Calculated properties

Task: estimate the DFT (PBEsol) result for MgNi2Ga (P4/mmm, no. 123) (remark: doubtful).
Answer: relative energy vs. Fm-3m ordering 8.226 meV per atom